Simulation summary

Calculations on the reaction Ni(dmap)2* → Ni(CH3N(CH3)CHCH(CH3)O)(dmap)* + H* on Ni/Si-terminated NiSi(111) precovered with 3.9 I per nm² (1.54 nm² cell, dmap: 1-dimethylamino-2-propoxide) with optB88-vdW//rev-vdW-DF2 (remark: the same calculation in rev-vdW-DF2 missed its lab check on clean surfaces' barriers; the barrier may be far too high, as the path may not begin at the reactant's lowest pose; the layer rearranges into a higher form than its reference, and a lower one may exist; any barrier to entering the layer is left out) yield a transition-state level on the energy profile, with the gas-phase reactant as zero of -1.77 eV.

With optB88-vdW//rev-vdW-DF2, we obtain for the surface step chd* → cyclo[CH2CHCHCHCHCH]* + H* on the Mo(110) surface carrying 2.9 preadsorbed (CH3)3CN per nm² (1.75 nm² cell, chd: 1,3-cyclohexadiene) (remark: the same calculation in rev-vdW-DF2 missed its lab check on clean surfaces' barriers; any barrier to entering the layer is left out) a transition-state level on the energy profile, with the gas-phase reactant as zero of -0.85 eV.